Relaxed structures from a DFT study of N on O's site near the interface of SiO2 on the polar faces of Al0.25Ga0.75N

They can include metastable forms and reference structures, such as a clean host or a free molecule. Learned potentials proposed many of the starting structures, and made any amorphous part.

A periodic cell (Al20Ga59H6N76O72Si33, charge +3), relaxed in r2SCAN:
266
Lattice="11.4786 0 0 -0.4415 11.4701 0 0.8757 -0.6175 24.9292" pbc="T T T"
N 2.3 8.771 0.433
N 8.458 7.148 0.494
N 4.615 11.029 0.609
N 9.397 4.12 0.687
N 3.28 5.666 0.733
N 0.147 6.4 0.711
N 5.389 7.891 0.69
N 1.873 0.343 0.83
N 1.03 3.342 0.841
N 6.232 4.856 0.761
N 10.76 9.518 0.82
N 7.768 10.28 0.845
N 10.369 1.088 0.92
N 7.222 1.864 0.875
N 4.13 2.656 0.977
Ga 10.278 7.671 1.219
Ga 4.073 9.261 1.224
Ga 3.731 0.807 1.313
Ga 11.151 4.65 1.337
Ga 8.023 5.369 1.256
Ga 1.911 6.989 1.271
Ga 7.189 8.478 1.314
Al 1.06 9.999 1.269
Ga 6.787 0.049 1.361
Al 0.598 1.598 1.433
Ga 9.014 2.351 1.396
Ga 2.777 3.928 1.439
Al 5.005 6.132 1.386
Al 9.483 10.806 1.414
Ga 5.908 3.13 1.506
N 10.268 7.691 3.206
N 4.101 9.197 3.23
N 1.099 9.948 3.193
N 6.771 0.058 3.314
N 3.717 0.822 3.289
N 0.626 1.607 3.308
N 11.169 4.657 3.288
N 8.034 5.418 3.25
N 5.001 6.188 3.288
N 1.966 6.982 3.262
N 7.15 8.453 3.265
N 9.442 10.76 3.299
N 8.976 2.372 3.351
N 5.908 3.174 3.422
N 2.802 3.965 3.373
Ga 1.947 0.289 3.873
Ga 10.328 1.085 3.917
Ga 4.119 2.621 3.945
Ga 1.029 3.397 3.943
Ga 9.392 4.178 3.92
Al 6.315 4.948 3.924
Al 3.257 5.72 3.912
Ga 0.162 6.453 3.867
Ga 8.512 7.193 3.889
Al 5.415 7.959 3.872
Al 2.379 8.729 3.884
Ga 10.784 9.467 3.852
Ga 7.662 10.239 3.912
Ga 4.567 10.988 3.918
Ga 7.211 1.842 3.967
N 1.932 0.323 5.824
N 6.323 4.957 5.825
N 3.229 5.742 5.819
N 5.41 8.01 5.788
N 2.399 8.725 5.817
N 10.772 9.498 5.809
N 10.317 1.093 5.861
N 7.191 1.822 5.909
N 4.112 2.632 5.89
N 0.991 3.426 5.88
N 9.44 4.197 5.877
N 0.181 6.44 5.851
N 8.522 7.23 5.851
N 7.624 10.29 5.877
N 4.594 10.993 5.889
Ga 2.782 3.945 6.448
Al 11.184 4.686 6.448
Al 1.925 6.972 6.422
Ga 9.428 10.761 6.445
Al 6.761 0.068 6.481
Ga 3.697 0.826 6.476
Ga 0.615 1.607 6.469
Ga 8.979 2.38 6.454
Ga 5.896 3.171 6.486
Ga 8.076 5.447 6.512
Ga 5.007 6.233 6.504
Ga 10.301 7.728 6.452
Ga 7.17 8.488 6.494
Al 4.136 9.242 6.456
Ga 1.054 10.015 6.455
N 11.183 4.67 8.341
N 1.927 6.96 8.334
N 6.764 0.099 8.383
N 3.672 0.882 8.435
N 0.647 1.575 8.416
N 8.978 2.38 8.379
N 5.865 3.22 8.445
N 2.808 3.917 8.392
N 10.277 7.774 8.413
N 4.177 9.229 8.375
N 1.065 10.09 8.427
N 9.44 10.764 8.389
N 8.037 5.442 8.472
N 5.059 6.242 8.505
N 7.135 8.477 8.467
Al 4.118 2.668 8.938
Ga 0.125 6.462 8.938
Ga 2.382 8.76 8.93
Al 1.959 0.366 9.048
Ga 10.316 1.096 8.98
Ga 7.208 1.902 9.025
Ga 1.036 3.386 9.025
Ga 9.42 4.161 9.017
Ga 3.273 5.683 9.031
Ga 7.664 10.278 9.01
Ga 4.561 11.04 9.029
Al 6.317 4.945 9.133
Ga 8.518 7.236 9.099
Ga 10.787 9.538 9.083
Al 5.42 8.006 9.156
N 4.075 2.743 10.782
N 10.299 1.127 10.884
N 9.437 4.112 10.933
N 0.141 6.514 10.873
N 2.361 8.7 10.872
N 7.698 10.299 10.926
N 1.99 0.406 10.995
N 7.253 1.925 10.974
N 0.983 3.326 10.975
N 3.196 5.729 11.023
N 8.53 7.26 11.048
N 4.536 11.04 11.02
N 6.315 4.938 11.097
N 5.346 8.092 11.15
N 10.831 9.597 11.099
Al 1.873 6.97 11.203
Ga 6.789 0.124 11.529
Ga 3.798 1.011 11.514
Ga 11.197 4.687 11.519
Al 0.554 1.555 11.561
Al 9.012 2.375 11.57
Ga 5.817 3.093 11.588
Ga 2.747 3.907 11.64
Ga 1.192 10.077 11.601
Ga 9.427 10.845 11.575
Ga 8.143 5.418 11.665
Ga 10.319 7.755 11.726
Ga 7.207 8.556 11.705
Al 3.948 9.357 11.663
Ga 4.971 6.232 11.796
O 5.068 2.01 13.034
O 2.681 9.833 13.101
O 11.736 0.989 13.184
H 2.724 3.781 13.172
O 6.991 -0.029 13.294
O 9.324 2.158 13.258
O 11.403 5.154 13.255
H 10.474 7.889 13.262
O 8.715 5.288 13.369
O 7.559 8.945 13.462
O 4.982 6.064 13.613
O 9.131 11.057 13.722
Si 10.321 1.115 13.966
Si 7.546 10.443 14.05
Si 10.103 5.25 14.19
Si 5.211 2.326 14.643
O 3.254 7.753 14.561
Si 3.076 9.348 14.652
O 6.393 3.465 14.75
O 4.507 10.054 14.813
Si 4.128 6.42 14.933
O 3.745 2.788 15.159
O 10.148 4.018 15.219
O 2.985 5.294 15.231
O 10.138 6.571 15.168
O 5.619 1.057 15.54
O 10.642 1.481 15.505
O 6.988 10.543 15.576
O 1.15 3.28 15.662
Si 2.677 3.811 15.814
Si 5.422 10.958 15.803
O 7.778 5.647 15.876
O 2.051 9.681 15.863
Si 11.072 2.98 16.018
Si 7.116 4.136 16.051
O 5.047 6.693 16.278
Si 8.981 6.708 16.285
O 8.745 8.321 16.509
O 8.114 3.07 16.742
O 11.105 9.562 16.705
O 5.892 4.368 17.099
Si 1.165 9.563 17.215
O 4.878 10.586 17.271
O 2.895 3.881 17.395
Si 9.608 9.4 17.372
O 10.615 3.115 17.577
Si 5.579 5.875 17.607
O 8.812 10.794 17.61
O 9.483 6.223 17.753
Si 9.054 3.018 18.075
N 1.438 8.053 18.168
O 1.552 10.737 18.252
O 6.913 6.362 18.439
O 4.347 5.783 18.651
Si 5.452 -0.464 18.821
Si 3.224 4.623 18.759
Si 8.571 0.055 18.919
O 8.874 1.629 18.857
Si 8.401 5.833 18.911
O 9.98 8.917 18.878
O 6.998 -0.166 19.059
O 4.582 0.871 19.115
O 8.558 4.223 19.062
O 1.879 5.411 19.262
Si 1.256 6.857 19.39
O 2.393 8.065 19.633
O 3.689 3.456 19.737
O 4.509 9.694 19.675
Si 1.757 -0.222 19.796
O 2.185 1.319 19.978
Si 3.724 1.883 20.063
Si 10.037 9.868 20.207
O 8.752 10.826 20.248
O 11.291 10.888 20.218
O 8.826 6.573 20.282
O 11.493 6.759 20.366
Si 3.302 9.209 20.605
O 2.277 10.416 20.804
Si 10.091 7.133 21.111
O 10.095 8.735 21.347
O 4.427 1.912 21.5
O 3.537 8.373 21.95
O 5.732 -0.308 22.119
Si 5.267 1.146 22.614
O 10.023 6.439 22.586
O 1.555 7.256 23.228
O 5.964 8.608 23.182
O 5.344 4.151 23.254
O 11.455 4.257 23.263
O 1.541 0.734 23.442
O 6.484 1.901 23.38
O 10.2 1.877 23.389
O 8.773 4.088 23.398
O 2.729 4.617 23.357
O 7.322 6.215 23.398
O 4.59 6.571 23.543
Si 2.783 8.252 23.462
O 2.283 9.808 23.543
O 8.622 8.293 23.553
Ga 5.999 10.35 23.564
O 10.315 10.288 23.629
O 7.74 10.868 23.56
Ga 7.018 3.69 23.738
Ga 1.181 5.52 23.689
Si 8.878 6.706 23.699
O 4.123 0.721 23.751
Si 10.201 3.427 23.794
Si 6.078 7.2 23.848
Ga 11.277 0.537 23.861
Si 4.172 5.01 23.867
Si 2.766 -0.114 23.997
Si 8.834 9.812 24.001
H 1.952 2.736 24.744
H 11.578 8.98 24.726
H 8.056 1.219 24.778
H 5.079 2.083 24.892

A periodic cell (Al20Ga59H6N76O72Si33, charge +1), relaxed in r2SCAN:
266
Lattice="11.4786 0 0 -0.4415 11.4701 0 0.8757 -0.6175 24.9292" pbc="T T T"
N 2.285 8.78 0.429
N 8.443 7.162 0.492
N 4.599 11.038 0.604
N 9.382 4.131 0.671
N 6.219 4.864 0.749
N 3.267 5.673 0.723
N 0.133 6.409 0.702
N 5.376 7.901 0.685
N 1.855 0.352 0.821
N 1.014 3.349 0.832
N 10.744 9.532 0.811
N 7.755 10.294 0.832
N 10.354 1.099 0.908
N 7.207 1.874 0.864
N 4.116 2.664 0.971
Ga 10.266 7.683 1.225
Ga 4.06 9.27 1.231
Ga 3.714 0.817 1.321
Ga 11.134 4.658 1.339
Ga 8.009 5.376 1.259
Ga 1.897 6.995 1.274
Ga 7.177 8.492 1.321
Al 1.044 10.009 1.274
Ga 6.772 0.062 1.367
Al 0.579 1.607 1.438
Ga 8.997 2.363 1.398
Ga 2.761 3.934 1.439
Al 4.992 6.138 1.384
Al 9.467 10.82 1.419
Ga 5.894 3.139 1.508
N 8.018 5.426 3.24
N 10.255 7.698 3.2
N 4.087 9.203 3.224
N 1.086 9.954 3.188
N 6.759 0.066 3.306
N 3.704 0.828 3.285
N 0.614 1.614 3.301
N 8.961 2.381 3.339
N 11.154 4.662 3.278
N 4.987 6.194 3.279
N 1.954 6.987 3.254
N 7.136 8.463 3.259
N 9.429 10.768 3.292
N 5.895 3.183 3.416
N 2.789 3.972 3.365
Ga 1.93 0.3 3.878
Ga 10.311 1.098 3.921
Ga 4.106 2.63 3.948
Ga 1.012 3.405 3.944
Ga 9.376 4.186 3.923
Al 6.303 4.954 3.925
Al 3.244 5.724 3.913
Ga 0.145 6.456 3.871
Ga 8.497 7.2 3.89
Al 5.404 7.965 3.872
Al 2.364 8.735 3.884
Ga 10.765 9.477 3.857
Ga 7.648 10.252 3.917
Ga 4.556 10.999 3.922
Ga 7.199 1.854 3.97
N 1.925 0.322 5.821
N 6.314 4.959 5.818
N 3.22 5.74 5.812
N 0.173 6.434 5.844
N 8.511 7.23 5.841
N 5.401 8.011 5.78
N 2.392 8.722 5.808
N 10.762 9.496 5.803
N 10.307 1.096 5.854
N 7.182 1.824 5.903
N 4.103 2.633 5.885
N 0.981 3.426 5.873
N 9.43 4.199 5.868
N 7.613 10.294 5.87
N 4.587 10.993 5.885
Al 1.914 6.967 6.421
Ga 9.421 10.766 6.444
Al 6.756 0.073 6.481
Ga 3.688 0.825 6.476
Ga 0.602 1.607 6.467
Ga 8.972 2.383 6.456
Ga 5.888 3.172 6.489
Ga 2.769 3.943 6.453
Al 11.171 4.681 6.451
Ga 8.069 5.448 6.516
Ga 4.999 6.231 6.505
Ga 10.291 7.726 6.453
Ga 7.165 8.491 6.494
Al 4.129 9.24 6.451
Ga 1.044 10.013 6.451
N 11.176 4.659 8.336
N 1.922 6.952 8.324
N 6.757 0.099 8.377
N 3.666 0.876 8.433
N 0.641 1.57 8.409
N 8.973 2.377 8.376
N 5.859 3.218 8.444
N 2.805 3.909 8.389
N 10.269 7.759 8.4
N 4.171 9.223 8.367
N 1.059 10.081 8.417
N 9.432 10.76 8.381
N 8.03 5.435 8.469
N 5.054 6.238 8.501
N 7.129 8.473 8.459
Al 4.111 2.669 8.94
Ga 0.11 6.454 8.94
Ga 2.375 8.749 8.916
Al 1.946 0.36 9.028
Ga 10.303 1.095 8.972
Ga 7.203 1.901 9.024
Ga 1.027 3.385 9.031
Ga 9.41 4.158 9.023
Ga 3.268 5.675 9.03
Ga 7.652 10.274 8.999
Ga 4.56 11.034 9.019
Al 6.317 4.942 9.134
Ga 8.508 7.232 9.103
Al 5.419 8.002 9.148
Ga 10.767 9.525 9.062
N 4.083 2.72 10.782
N 10.302 1.117 10.88
N 9.431 4.103 10.939
N 0.149 6.485 10.865
N 2.359 8.684 10.862
N 7.69 10.289 10.918
N 1.978 0.381 10.978
N 7.256 1.915 10.973
N 0.996 3.309 10.977
N 3.201 5.717 11.019
N 8.533 7.242 11.045
N 4.538 11.025 11.014
N 6.316 4.93 11.098
N 5.346 8.083 11.14
N 10.817 9.569 11.063
Al 1.871 6.947 11.185
Ga 6.796 0.116 11.524
Ga 3.784 0.984 11.458
Ga 11.2 4.668 11.517
Ga 1.162 10.046 11.53
Ga 9.433 10.829 11.522
Al 0.553 1.545 11.55
Al 9.02 2.366 11.558
Ga 5.821 3.082 11.583
Ga 2.748 3.887 11.659
Ga 8.162 5.409 11.668
Ga 10.325 7.734 11.739
Ga 7.221 8.541 11.689
Al 3.949 9.339 11.654
Ga 4.975 6.22 11.779
O 5.106 2.038 13.057
O 2.738 9.777 13.107
O 11.748 0.995 13.183
H 2.797 3.779 13.181
O 6.991 -0.048 13.296
O 9.32 2.141 13.254
O 11.413 5.127 13.261
H 10.543 7.852 13.252
O 8.714 5.311 13.39
O 7.561 8.926 13.457
O 4.985 6.09 13.611
O 9.143 11.043 13.723
Si 10.326 1.1 13.95
Si 7.562 10.425 14.029
Si 10.11 5.245 14.185
Si 5.244 2.329 14.655
O 3.269 7.744 14.668
Si 3.105 9.339 14.664
O 6.412 3.479 14.792
Si 4.158 6.408 14.949
O 4.527 10.053 14.853
O 3.78 2.761 15.21
O 10.15 4.002 15.216
O 10.171 6.543 15.203
O 3.025 5.275 15.256
O 10.65 1.465 15.497
O 5.67 1.061 15.555
O 7.025 10.529 15.57
O 1.168 3.264 15.657
Si 2.697 3.791 15.816
Si 5.468 10.961 15.806
O 7.805 5.63 15.937
O 2.054 9.705 15.857
Si 11.084 2.967 15.997
Si 7.147 4.121 16.09
O 5.101 6.657 16.29
Si 9.02 6.691 16.305
O 8.762 8.305 16.532
O 11.105 9.582 16.717
O 8.139 3.042 16.773
O 5.934 4.339 17.16
Si 1.172 9.581 17.204
O 4.945 10.597 17.289
O 2.886 3.873 17.407
Si 9.61 9.397 17.383
O 10.65 3.099 17.571
Si 5.614 5.856 17.628
O 8.8 10.782 17.638
O 9.517 6.23 17.788
Si 9.098 3.007 18.088
N 1.435 8.072 18.172
O 1.562 10.751 18.246
O 6.936 6.348 18.481
O 4.363 5.783 18.654
Si 5.474 -0.444 18.834
Si 3.232 4.63 18.755
O 8.927 1.624 18.89
Si 8.431 5.826 18.932
O 9.992 8.918 18.889
Si 8.586 0.058 18.951
O 7.01 -0.123 19.117
O 4.583 0.883 19.109
O 8.605 4.215 19.076
O 1.893 5.429 19.26
Si 1.268 6.874 19.393
O 2.404 8.081 19.634
O 3.694 3.469 19.744
O 4.521 9.71 19.681
Si 1.766 -0.21 19.788
O 2.188 1.333 19.969
Si 3.728 1.895 20.06
Si 10.056 9.866 20.217
O 11.3 10.899 20.208
O 8.849 6.568 20.306
O 8.764 10.814 20.273
O 11.514 6.758 20.379
Si 3.314 9.225 20.611
O 2.285 10.432 20.797
Si 10.114 7.133 21.131
O 10.133 8.735 21.354
O 4.432 1.917 21.494
O 3.538 8.38 21.948
O 5.703 -0.312 22.125
Si 5.258 1.148 22.619
O 10.032 6.45 22.606
O 5.337 4.171 23.241
O 11.443 4.269 23.248
O 1.555 7.264 23.215
O 5.963 8.616 23.172
O 2.721 4.635 23.34
O 1.527 0.727 23.417
O 6.476 1.903 23.374
O 10.201 1.893 23.362
O 8.757 4.088 23.375
O 7.318 6.234 23.392
O 4.579 6.587 23.539
Si 2.782 8.258 23.468
O 8.622 8.31 23.535
O 2.291 9.819 23.529
O 7.723 10.875 23.541
O 10.297 10.307 23.602
Ga 5.983 10.356 23.573
O 4.1 0.745 23.745
Ga 7.004 3.69 23.741
Ga 1.169 5.529 23.692
Si 8.871 6.725 23.706
Si 10.188 3.438 23.783
Si 6.069 7.212 23.848
Ga 11.264 0.551 23.867
Si 4.164 5.022 23.86
Si 2.752 -0.105 23.993
Si 8.823 9.828 23.993
H 1.935 2.743 24.736
H 11.56 8.995 24.719
H 8.035 1.231 24.768
H 5.063 2.09 24.887

A periodic cell (Al20Ga59H6N76O72Si33, charge -1), relaxed in r2SCAN:
266
Lattice="11.4786 0 0 -0.4415 11.4701 0 0.8757 -0.6175 24.9292" pbc="T T T"
N 2.301 8.843 0.448
N 8.496 7.172 0.49
N 4.629 11.056 0.583
N 9.403 4.152 0.687
N 6.241 4.891 0.748
N 3.295 5.718 0.723
N 0.158 6.444 0.697
N 5.424 7.928 0.687
N 1.036 3.395 0.848
N 10.756 9.56 0.848
N 7.791 10.32 0.844
N 1.885 0.416 0.87
N 10.379 1.129 0.929
N 7.228 1.901 0.868
N 4.135 2.695 0.949
Ga 8.032 5.404 1.25
Ga 10.294 7.709 1.227
Ga 4.095 9.296 1.211
Ga 6.797 0.079 1.341
Ga 3.751 0.844 1.3
Ga 11.156 4.701 1.331
Ga 1.917 7.034 1.256
Ga 7.224 8.511 1.301
Al 1.054 10.066 1.276
Ga 9.018 2.387 1.402
Ga 2.789 3.975 1.423
Al 5.021 6.173 1.374
Al 9.49 10.853 1.434
Al 0.598 1.656 1.454
Ga 5.913 3.167 1.497
N 8.04 5.451 3.242
N 10.28 7.723 3.211
N 4.113 9.227 3.22
N 1.107 9.986 3.198
N 6.782 0.089 3.297
N 3.734 0.856 3.28
N 0.633 1.647 3.319
N 8.981 2.406 3.348
N 11.175 4.692 3.281
N 5.012 6.221 3.277
N 1.977 7.016 3.252
N 7.165 8.485 3.255
N 9.452 10.796 3.309
N 5.916 3.207 3.41
N 2.814 3.999 3.358
Ga 1.957 0.33 3.872
Ga 10.332 1.125 3.927
Ga 4.127 2.655 3.941
Ga 1.036 3.439 3.943
Ga 9.398 4.212 3.921
Al 6.325 4.978 3.918
Al 3.267 5.752 3.903
Ga 0.169 6.485 3.869
Ga 8.521 7.224 3.891
Al 5.43 7.991 3.863
Al 2.388 8.763 3.877
Ga 10.79 9.503 3.86
Ga 7.668 10.275 3.912
Ga 4.58 11.022 3.913
Ga 7.216 1.873 3.963
N 1.947 0.344 5.819
N 6.333 4.978 5.814
N 3.241 5.761 5.807
N 0.194 6.456 5.846
N 8.533 7.25 5.847
N 5.423 8.031 5.777
N 2.413 8.743 5.806
N 10.786 9.516 5.809
N 10.329 1.115 5.862
N 7.2 1.842 5.9
N 4.123 2.653 5.882
N 1.003 3.448 5.875
N 9.45 4.218 5.87
N 7.633 10.313 5.872
N 4.608 11.012 5.881
Al 1.935 6.988 6.418
Ga 9.442 10.783 6.448
Al 6.775 0.09 6.483
Ga 3.708 0.844 6.476
Ga 0.627 1.625 6.472
Ga 8.99 2.4 6.454
Ga 5.906 3.191 6.486
Ga 2.79 3.964 6.454
Al 11.192 4.702 6.451
Ga 8.088 5.468 6.516
Ga 5.018 6.252 6.502
Ga 10.314 7.748 6.461
Ga 7.185 8.51 6.497
Al 4.15 9.259 6.45
Ga 1.066 10.036 6.456
N 11.195 4.674 8.335
N 1.94 6.965 8.317
N 6.774 0.111 8.378
N 3.685 0.891 8.429
N 0.664 1.58 8.414
N 8.989 2.387 8.372
N 5.877 3.232 8.44
N 2.822 3.924 8.388
N 10.291 7.778 8.409
N 4.189 9.236 8.364
N 1.081 10.1 8.421
N 9.454 10.769 8.383
N 8.045 5.449 8.469
N 5.07 6.251 8.497
N 7.145 8.485 8.462
Al 4.128 2.68 8.942
Ga 0.133 6.469 8.946
Ga 2.391 8.762 8.923
Ga 10.322 1.104 8.976
Ga 7.219 1.914 9.025
Ga 1.043 3.395 9.036
Ga 9.429 4.169 9.016
Ga 3.282 5.691 9.035
Ga 7.674 10.287 9.004
Ga 4.572 11.048 9.03
Al 1.973 0.373 9.055
Al 6.329 4.955 9.137
Ga 8.528 7.245 9.107
Ga 10.795 9.544 9.088
Al 5.432 8.013 9.154
N 4.099 2.732 10.776
N 10.314 1.121 10.877
N 9.445 4.105 10.923
N 0.168 6.493 10.869
N 2.375 8.686 10.854
N 7.712 10.294 10.918
N 2.01 0.396 11
N 7.267 1.922 10.974
N 1.004 3.312 10.978
N 3.213 5.725 11.018
N 8.55 7.247 11.047
N 4.549 11.03 11.013
N 6.324 4.937 11.097
N 5.355 8.084 11.142
N 10.849 9.586 11.086
Al 1.888 6.958 11.206
Ga 6.81 0.116 11.519
Ga 3.824 1.01 11.531
Ga 11.208 4.673 11.522
Al 0.565 1.541 11.561
Al 9.035 2.372 11.559
Ga 5.829 3.085 11.586
Ga 1.207 10.06 11.607
Ga 9.45 10.836 11.56
Ga 2.76 3.894 11.654
Ga 8.173 5.409 11.661
Ga 7.23 8.545 11.686
Al 3.955 9.344 11.664
Ga 4.983 6.221 11.813
Ga 10.346 7.746 11.751
O 5.062 1.962 13.027
O 2.688 9.789 13.078
O 11.728 0.947 13.174
O 9.329 2.128 13.246
H 2.808 3.78 13.17
O 6.968 -0.048 13.287
O 11.399 5.129 13.258
H 10.547 7.853 13.265
O 8.707 5.229 13.368
O 7.531 8.921 13.451
O 4.98 6.046 13.632
O 9.102 11.034 13.724
Si 10.315 1.078 13.964
Si 7.51 10.414 14.045
Si 10.093 5.223 14.192
Si 5.196 2.271 14.646
O 3.259 7.72 14.567
O 6.382 3.406 14.743
Si 2.988 9.31 14.675
O 4.414 10.037 14.874
Si 4.112 6.383 14.961
O 3.725 2.732 15.13
O 10.16 3.986 15.219
O 2.98 5.239 15.219
O 10.1 6.542 15.156
O 10.636 1.451 15.495
O 5.597 1.011 15.561
O 6.923 10.485 15.558
O 1.153 3.237 15.693
O 1.861 9.645 15.745
Si 2.686 3.764 15.828
O 7.754 5.599 15.858
Si 5.367 10.906 15.852
Si 11.069 2.946 16.026
Si 7.117 4.09 16.039
O 5.019 6.606 16.325
Si 8.957 6.674 16.277
O 8.656 8.27 16.488
O 10.928 9.719 16.636
O 8.12 3.016 16.717
O 5.908 4.29 17.101
Si 0.999 9.363 17.167
Si 9.508 9.397 17.328
O 4.883 10.538 17.337
O 2.992 3.795 17.385
O 10.599 3.043 17.582
O 8.618 10.741 17.614
Si 5.568 5.778 17.653
O 9.451 6.157 17.728
N 1.155 7.915 17.895
Si 9.036 2.957 18.068
O 1.45 10.654 18.143
O 6.91 6.284 18.471
O 4.389 5.626 18.728
Si 3.131 4.591 18.771
O 9.821 8.877 18.835
O 8.821 1.579 18.861
Si 8.419 5.778 18.915
Si 4.933 10.94 18.908
Si 8.475 0.008 18.951
O 4.507 0.825 19.141
O 8.545 4.158 19.055
O 1.824 5.45 19.082
O 6.905 -0.153 19.17
Si 1.404 7.04 19.25
Si 1.704 -0.405 19.695
O 3.461 3.38 19.782
O 4.46 9.646 19.782
O 2.118 1.14 20.008
Si 3.601 1.808 20.079
O 11.209 10.83 20.14
O 2.646 7.65 20.169
Si 9.967 9.809 20.157
O 8.901 6.473 20.288
O 11.602 6.817 20.322
O 8.687 10.785 20.265
Si 3.262 9.023 20.703
O 2.143 10.191 20.739
Si 10.211 7.097 21.036
O 10.044 8.694 21.311
O 4.352 1.878 21.513
O 5.825 -0.26 22.07
O 3.662 8.715 22.279
Si 5.267 1.143 22.588
O 10.106 6.443 22.568
O 5.346 4.166 23.245
O 6.177 8.625 23.154
O 11.491 4.259 23.293
O 1.551 7.325 23.261
O 6.455 1.924 23.383
O 10.201 1.903 23.39
O 8.782 4.085 23.383
O 2.752 4.703 23.352
O 7.408 6.241 23.404
O 1.566 0.899 23.514
O 4.693 6.599 23.535
Si 2.693 8.398 23.544
Ga 6.028 10.36 23.509
O 8.213 -0.564 23.578
O 8.743 8.325 23.577
O 10.353 10.343 23.623
O 4.154 0.617 23.736
Ga 7.022 3.707 23.723
Ga 1.184 5.581 23.651
Si 8.967 6.739 23.67
O 1.967 9.867 23.692
Si 10.213 3.45 23.795
Si 4.205 5.072 23.845
Si 6.16 7.227 23.835
Ga 11.298 0.586 23.869
Si 2.725 -0.056 24.035
Si 8.878 9.853 23.996
H 8.065 1.256 24.771
H 1.941 2.766 24.752
H 11.581 9.035 24.755
H 5.108 2.122 24.864
